Computed values

HSE run on cubic Y2O3 in Ia-3, Ge on Y's site next to a vacancy of Y, charge -1, spin 1/2, on the Y site with 6 O at a mean 2.28 Å and the Y site with 6 O at a mean 2.28 Å, about C1 symmetry, nucleus: Ge with 4 O at 1.76 to 1.81 Å, part of the defect, 2.85 Å from the atom with the most spin (remark: this charge is never the stable one; the isotropic part lacks core polarization) finished: principal ⁷³Ge hyperfine value (smallest in size) = 1.64 MHz, principal ⁷³Ge hyperfine value (middle in size) = 1.70 MHz, principal ⁷³Ge hyperfine value (largest in size) = 1.88 MHz
HSE run on rutile GeO2 in P42/mnm, V_Ge-Sb_Ge pair, charge -2, spin 1/2, about C1 symmetry, nucleus: Ge with 6 O at 1.74 to 1.96 Å, 1.91 Å from the atom with the most spin (remark: the isotropic part lacks core polarization) finished: principal ⁷³Ge hyperfine value (smallest in size) = 10.5 MHz, principal ⁷³Ge hyperfine value (middle in size) = 10.6 MHz, principal ⁷³Ge hyperfine value (largest in size) = 11.3 MHz
HSE run on zinc-blende Si0.5Ge0.5, Hg_Si defect, an ordered alloy, charge +1, spin 3/2, about Td symmetry, nucleus: Ge with 4 Si at 2.40 Å, 6.08 Å from the atom with the most spin, mean of 12 alike (remark: the ground state is unsure; probably depends on the cell's size; sensitive to the k-mesh; the isotropic part lacks core polarization) finished: principal ⁷³Ge hyperfine value (smallest in size) = -0.60 MHz, principal ⁷³Ge hyperfine value (middle in size) = -0.61 MHz, principal ⁷³Ge hyperfine value (largest in size) = -2.83 MHz
HSE run on wurtzite AlN in P63mc, Ge on Al's site next to O on N's site, charge -1, spin 1/2, about C1 symmetry, nucleus: Ge with 2 N at 1.98 to 2.02 Å, part of the defect and with the most spin (remark: this charge is never the stable one; the isotropic part lacks core polarization) finished: principal ⁷³Ge hyperfine value (smallest in size) = 27.1 MHz, principal ⁷³Ge hyperfine value (middle in size) = 29.1 MHz, principal ⁷³Ge hyperfine value (largest in size) = -30.7 MHz
HSE run on diamond-cubic Ge in Fd-3m, As on Ge's site next to a vacancy of Ge, at the measured lattice, charge -2, spin 1/2, about Cs symmetry, nucleus: Ge with 4 Ge at 2.46 to 2.51 Å, 4.45 Å from the atom with the most spin, mean of 2 alike (remark: probably depends on the cell's size; sensitive to the k-mesh; the isotropic part lacks core polarization) finished: principal ⁷³Ge hyperfine value (smallest in size) = -5.73 MHz, principal ⁷³Ge hyperfine value (middle in size) = -5.78 MHz, principal ⁷³Ge hyperfine value (largest in size) = -8.23 MHz